Within DD-r²SCAN, F on N's site next to interstitial H in wurtzite GaN [P63mc] (in its lowest form at each charge) (remark: the pair may not be bound; not checked against measurements) is found to have a lowest principal value of the elastic dipole (positive if it expands the crystal) (charge +3, Fermi level at the valence band top) of 10.7 eV, a middle principal value of the elastic dipole (positive if it expands the crystal) (charge +3, Fermi level at the valence band top) of 17.2 eV and a highest principal value of the elastic dipole (positive if it expands the crystal) (charge +3, Fermi level at the valence band top) of 20.4 eV.

the Rh(111)/double-layer graphene coincidence interface containing H (interfacial area of 0.81 nm² per solute, 13:16 surface-cell matching, rotated 13.9°, strains of -1.6% and -1.6% applied to the graphene) was studied in rev-vdW-DF2 (remark: not checked against measurements; an idealized interface, with no sites tried inside the graphene), where its segregation energy from an interstitial site in bulk Rh (negative if bound) (most stable site) equals -0.75 eV.

the CH3C(C)O adsorbate on Ru(0001) was studied in rev-vdW-DF2, where its net Bader charge on the adsorbate equals -0.82 e, its work function change on adsorption (one adsorbate per 1.02 nm²) equals -0.34 eV and its highest harmonic wavenumber of the adsorbate equals 3045 cm-1.

Within ωB97M-V//ωB97X-D3(BJ), gaseous CHBrI2 (name: bromodiiodomethane) is found to have a change in the cation's energy on relaxing from the neutral's geometry (the cation is rearranged) of -0.30 eV and a change in the anion's energy on relaxing from the neutral's geometry of -0.72 eV.